Q: What does r²SCAN give for amorphous Ir45Ta55 with one Ir atom replaced by Mg (mean value over the sites sampled) (remark: a learned potential made the glass)?
A: The Bader partial charge of magnesium is 1.57 e, the Bader atomic volume of Mg is 5.0 Å³, the local magnetic moment of Mg is 0 μB and the dNN of Mg is 2.56 Å.

Q: What does r2SCAN (VASP) give for Mg_Al at the (111) intrinsic stacking fault in AlN (F-43m, no. 216) (q = -1)?
A: The net atomic charge of Mg from Bader analysis, site nearest the fault plane is 1.6 e, the d_min(Mg–N) at the site closest to the fault plane is 2.017 Å, the Mg off-site displacement (site nearest the fault plane) is 0.01 Å, the Bader charge of Mg far from the fault is 1.6 e, the shortest Mg–N bond length far from the fault is 2.022 Å and the Mg off-site displacement (far from the fault plane) is 0.01 Å.

Task: estimate the r²SCAN result for an excess Mg atom in non-crystalline Ni60Nb40 (initial guess: largest voids, structure relaxed, mean across sites) (remark: a learned potential made the glass).
Answer: QTAIM charge of Mg at the equilibrium position 1.54 e, Bader volume of Mg at rest 5.2 Å³, on-site magnetic moment of magnesium in its relaxed configuration 0 μB and shortest Mg–X distance (X = any atom), relaxed geometry 2.44 Å

Task: estimate the r²SCAN result for a complex of a Si-on-N antisite defect and Mg on the Si site in beta-Si3N4 (charge +1, on the N site with 3 Si at 1.73 Å, atom: Mg with 4 N at 2.05 to 2.52 Å and 2 Si at 2.50 to 2.51 Å, part of the defect).
Answer: QTAIM atomic charge of Mg in the ground state 1.60 e

Q: What does r²SCAN give for a complex of the Cu interstitial and Mg on the Hf site in monoclinic HfO2 (P2_1/c, no. 14) (charge -1, atom: Mg with 6 O at 1.99 to 2.40 Å and 1 Cu at 2.41 Å, part of the defect)?
A: The QTAIM atomic charge of Mg in the ground state is 1.69 e.